{"formula": "monoclinic La4PAsBiSb", "sg": "P2/m", "xc": "r2SCAN+SOC", "remark": "doubtful: it includes the strain energy of another functional's geometry", "formation energy [eV per atom]": -1.60}
{"formula": "rhombohedral Zn5S2Se2Te", "sg": "R3m", "case": "ε_biax = +3% in the (10-10) plane", "xc": "r²SCAN", "V/N [A^3/atom]": 23.4}
{"formula": "cubic K2NaInF6", "sg": "Fm-3m", "xc": "PBEsol+D3", "highest zone-center phonon frequency of the computed cell [cm^-1]": 523.2}
{"formula": "monoclinic Zn2Sb2O7", "sg": "C2/c", "xc": "GGA-PBEsol", "electron effective mass [mₑ]": 0.27}
{"formula": "trigonal CsScCdF6", "sg": "P312", "xc": "PET-MAD-S 1.6 (machine-learned potential)", "V/N [A^3/atom]": 20.3}
{"formula": "tetragonal TiAg2Zn", "sg": "I4/mmm", "xc": "rev-vdW-DF2", "DOS within ~0.2 eV of E_F [states/eV per atom]": 0.515, "average v_F [10⁵ m/s]": 4.021}
{"formula": "PtNiCu2", "sg": "Pmm2", "xc": "r2SCAN-L", "magnetic moment per atom [μB/atom]": 0.13}
{"formula": "orthorhombic BaLaAgS3", "sg": "Cmcm", "case": "-1.5% axial strain in the [001] direction", "xc": "HSE", "remark": "without LO-TO splitting", "ω_max(Γ) [cm^-1]": 274}
{"formula": "monoclinic RbK3N4F2", "sg": "Cm", "xc": "r²SCAN", "calculated density [g/cc]": 2.581, "nearest-neighbor distance averaged over all atoms [angstrom]": 2.077, "unit-cell parameter a [angstrom]": 14.20, "b-axis lattice constant [angstrom]": 3.831, "cell parameter along the c axis [angstrom]": 7.049, "conventional-cell β [°]": 94.91}
{"formula": "cubic zinc monoxide (ZnO)", "sg": "F-43m", "case": "+1.2% axial strain in the [001] direction", "xc": "Tersoff (force field)", "lowest zone-centre optic mode frequency (negative when imaginary) [cm^-1]": 634.5}
{"formula": "cubic nickel monogermanide (NiGe)", "sg": "P2_13", "xc": "r²SCAN", "formation energy [eV per atom]": -0.08}
{"formula": "tetragonal FeCuC5N6O", "sg": "I4mm", "case": "ε_biax = -2.4% in the (001) plane", "xc": "GGA-PBEsol", "largest atomic spin magnetic moment [μB]": 0.633, "strain energy E_s [meV/atom]": 13.97, "mean in-plane normal stress in the tension-positive convention [GPa]": -5.119}
{"formula": "Ag2ZnSiO4", "sg": "I-42m", "xc": "r2SCAN+D3(BJ)-ATM", "remark": "doubtful", "directional harmonic mean hole mass ⟨1/m_h*⟩⁻¹ [mₑ]": 2.237}
{"formula": "trigonal GeZr2S3Se3", "sg": "P3m1", "xc": "HSE", "computed band gap [eV]": 0.59}
{"formula": "tetragonal KLi2PS4", "sg": "I-42m", "xc": "HSE", "computed E_g (direct) [eV]": 3.594, "isotropic shear modulus μ (Hill approximation) [GPa]": 17.37, "Young's modulus (Voigt–Reuss–Hill average) [GPa]": 43.72, "second-order elastic constant C11 [GPa]": 58.48, "second-order elastic constant C12 [GPa]": 26.10, "second-order elastic constant C13 [GPa]": 19.12}
{"formula": "Mg2Cd2STe3", "sg": "Cm", "case": "-1.2% biaxial strain in the (001) plane", "xc": "r²SCAN", "V/N [A^3/atom]": 31.2}
{"formula": "rhombohedral GaIn4As3Bi2", "sg": "R3m", "xc": "vdW-DF2", "remark": "without LO-TO splitting", "ω_max(Γ) [cm^-1]": 193}
{"formula": "monoclinic Zn2HgAsI3", "sg": "Pm", "xc": "r²SCAN", "electron effective mass [mₑ]": 0.17}
{"formula": "rhombohedral YIn3O6", "sg": "R3", "xc": "HSEsol", "V/N [A^3/atom]": 12.8}
{"formula": "orthorhombic ZrPtPdAu", "sg": "Pmmm", "xc": "GGA-PBEsol", "remark": "without LO-TO splitting", "ω_max(Γ) [cm^-1]": 179}
{"formula": "rhombohedral CuMoF6", "sg": "R-3", "xc": "SevenNet-0 (machine-learned potential)", "remark": "doubtful: it relaxed to a cell whose proportions differ from the given one's by over 8%", "V/N [A^3/atom]": 15.1}
{"formula": "monoclinic SrCu2In5", "sg": "C2/m", "xc": "r²SCAN", "lowest zone-centre optic mode frequency (negative when imaginary) [cm^-1]": 40.08}
{"formula": "BaOs2O6", "sg": "P-31m", "xc": "r²SCAN", "remark": "without LO-TO splitting", "ω_max(Γ) [cm^-1]": 670}
{"formula": "rhombohedral SrCu2Sn", "sg": "R-3m", "xc": "N12", "DOS within ~0.2 eV of E_F [states/eV per atom]": 0.286, "average v_F [10⁵ m/s]": 7.548}